Simulation summary

crystal & symmetry & system & theory & remark & result & experiment \\
\hline
Li1 Na1 Nb2 O6 & R3m & - & LDA & - & orientationally averaged effective hole mass (harmonic average) 1.558 m_0 & - \\
SnO & Pmn21 & sheet, 1 layer & PBE+D3(BJ) & - & ionization potential 5.4 eV & SnO (P4/nmm): ionisation energy = 4.65 eV (film, p-type, measured in air, photoelectron spectroscopy in air) \\
Ge1 Ni1 Pd1 Si1 & - & (010) slab, about 12 Å thick, orientation given in the ordered crystal's axes, with vanadium in place of the outermost germanium & PBE & - & DOS within ~0.2 eV of E$_{F}$ 0.603 states/eV per atom; spin polarisation of the electronic states near the Fermi level 20.27 %; maximum spin magnetic moment on a single atom 2.126 Bohr magnetons & - \\
pyrite-type SiP2 & Pa-3 & B substituting for P, 1 in 16 & PBEsol & - & DOS within ~0.4 eV of E$_{F}$ 0.213 states/eV per atom & - \\
Co1 Ru1 Si2 & P2$_{1}$ & (100) facet, 9.2 Å thick & LDA & doubtful: it includes the strain energy of another functional's geometry & E$_{surf}$ 2.9 J/m^2 & - \\
HfTiO4 & P21212 & (010) surface, 10.1 Å film & r²SCAN & - & electron affinity 3.8 eV & - \\
Ga5 In2 P7 & Imm2 & Cd substitutional on In, substituted fraction x = 1/4 & PET-OMat-S (machine-learned potential) & - & substitutional energy 0.7 eV & - \\
anatase TiO2 & I41/amd & - & MACE-MPA-0 (machine-learned potential) & - & formation energy per atom -3.2 eV atom⁻¹ & formation enthalpy = -939.7 kJ/mol (anatase, 298 K) \\
Ga1 In1 Te2 & - & Pb substitutional on Ga in a sheet, substituted fraction x = 1/9 & HSE06@PBE & - & maximum spin magnetic moment on a single atom 0.086 Bohr magnetons & - \\
Ge2 Se1 Sn1 Te2 & P3m1 & (11-20) facet, 4.2 Å thick & MACE-MPA-0 (machine-learned potential) & - & E$_{surf}$ 0.2 J/m^2 & - \\
Mg3SeTe2 & P63mc & In substituting for Mg (next to 1 Se and 3 Te), 1 in 18 & PBE & - & unit-cell edge length a 4.501 Å; unit-cell edge length c 22.05 Å; average distance from the dopant site to its 4 nearest neighbors 2.929 Å; relative change in volume per atom 1.370 % & - \\
CaMgGe2Si2 & R3m & (11-20) surface, 3.8 Å film & PBEsol & - & calculated electronic band gap 0.0 eV & - \\